Compound & Space group & Case & Theory & Remark & Result & expt. \\
\hline
HgPb3S2Se2 & No. 25 & - & LDA & - & lowest zone-centre optic mode frequency (negative when imaginary) 25.79 1/cm & - \\
BaGa & No. 74 & - & r²SCAN & - & mean atomic volume 31.5 A^3/atom & - \\
Ti2Nb2VN5 & P3m1 & - & rSCAN & doubtful: it includes the strain energy of another functional's geometry & formation energy from the elements -1.46 eV atom⁻¹ & - \\
hexagonal Ga2S3 & - & - & r²SCAN & - & calculated band gap 2.31 eV & Ga2S3 (α): optical gap 3.42 eV (77 K) \\
Ti4SnGeAs2Te4 & No. 121 & at 1.5 gigapascals & BEEF-vdW & - & mean atomic volume 20.6 A^3/atom & - \\
ScMn2Si2 & I4/mmm & - & GGA-PBEsol & doubtful: it relaxed to a cell whose proportions differ from the given one's by over 8% & net spin moment 0.67 μB/atom & - \\
AuPd2 & No. 71 & - & LDA & - & average DOS within approximately ±0.2 eV of the Fermi level 1.457 states/eV per atom; mean Fermi velocity ⟨vF⟩ 2.839 10⁵ m/s & - \\
SnSeTe & P-3m1 & - & rVV10 & without LO-TO splitting & highest-frequency Γ mode without LO–TO splitting 149 1/cm & - \\
Al4PAs2Sb & No. 111 & +1.2% uniaxial strain parallel to [110] & r²SCAN & - & mean transverse strain ε_trans -0.295 % & - \\
Zn3Ga & No. 139 & - & TM & - & average DOS within approximately ±0.2 eV of the Fermi level 0.297 states/eV per atom; mean Fermi velocity ⟨vF⟩ 13.77 10⁵ m/s & - \\
Nb2V3Al & No. 166 & - & PET-OMAD-S (machine-learned potential) & without LO-TO splitting & highest-frequency Γ mode without LO–TO splitting 442 1/cm & - \\
In2Ga2As3P & No. 5 & - & HSE & - & density 5.219 g cm⁻³; ⟨dNN⟩ 2.461 Å; lattice constant a 12.99 Å; b-axis lattice constant 5.851 Å; cell length c 5.850 Å; β (conventional cell) 116.6 degrees & - \\